Calculated properties

We ran r2SCAN with HSE06 band edges on gadolinium at the yttrium position (Gd_Y) in BaY2Si2O7F2 [P-1] (2i, frac. coords. 0.32 0.19 0.96, growth conditions minimizing the defect's E_form) and found that its E_form at the VBM (q = 0) is -0.04 eV. We ran r2SCAN with HSE06 band edges on Hf on Sc's site in SrSc2F8 [C2/m] (in the growth that favours it most) (remark: further charges may be stable) and found that its E_form at the VBM (q = +1) is -6.48 eV and its E_form at the VBM (q = 0) is 0.05 eV. We ran r2SCAN with HSE06 band edges on lanthanum at the barium position (La_Ba) in Ba4B2ON4 [Cmce] (at (0, 0.19, 0.31), Wyckoff 8f, defect E_form minimized over allowed chemical potentials) (remark: further charges may be stable) and found that its E_form at the VBM (q = +1) is -2.33 eV. We ran r2SCAN with HSE06 band edges on lanthanum at the barium position (La_Ba) in Ba6SnNb4O18 [R-3m] (6c site (0, 0, 0.09), most favorable growth conditions for this defect) (remark: further charges may be stable) and found that its E_form at the VBM (q = +1) is -2.91 eV and its E_form at the VBM (q = 0) is 1.19 eV. We ran r2SCAN with HSE06 band edges on Ta vacancy in wolframite InTaO4 [P2/c] (in the growth that favours it most) and found that its E_form at the VBM (q = +3) is 4.08 eV. When antisite sulfur on the nitrogen sublattice (S_N) in Y3ONS2 [C2/m] (at the chemical potential limit most favorable to the defect) is calculated with r2SCAN with HSE06 band edges (remark: further charges may be stable), the E_form at the VBM (q = +1) is -1.73 eV and the E_form at the VBM (q = 0) is 1.44 eV. We ran r2SCAN with HSE06 band edges on Cl on O's site in GeNb2O6 [Cc] (site 4a at 0.06 0.08 0.29, in the growth that favours it most) (remark: further charges may be stable) and found that its E_form at the VBM (q = +1) is -0.61 eV and its E_form at the VBM (q = 0) is 1.72 eV. We ran r2SCAN with HSE06 band edges on V on Tb's site in TbSF [P4/nmm] (in the growth that favours it most) and found that its E_form at the VBM (q = +2) is 0.91 eV and its E_form at the VBM (q = +1) is 1.04 eV. We ran r2SCAN with HSE06 band edges on chromium at the niobium position (Cr_Nb) in BaNbSbO6 [P-31c] (at the chemical potential limit most favorable to the defect) and found that its E_form at the VBM (q = +1) is -0.20 eV, its E_form at the VBM (q = 0) is 1.23 eV, its E_form at the VBM (q = -1) is 3.70 eV and its E_form at the VBM (q = -2) is 7.33 eV. We ran r2SCAN with HSE06 band edges on a copper interstitial (Cu_i) in γ-TeO2 (at the chemical potential limit most favorable to the defect) and found that its E_form at the VBM (q = -1) is 5.20 eV. When gadolinium at the yttrium position (Gd_Y) in rhombohedral YOF (at the chemical potential limit most favorable to the defect) is calculated with r2SCAN with HSE06 band edges (remark: further charges may be stable), the E_form at the VBM (q = 0) is 0.03 eV and the E_form at the VBM (q = -1) is 6.20 eV. We ran r2SCAN+rVV10 with HSE06 band edges on F on Se's site in Ge4TeSe3 [R3m] (in the growth that favours it most) (remark: further charges may be stable) and found that its E_form at the VBM (q = +1) is 1.48 eV and its E_form at the VBM (q = 0) is 1.84 eV.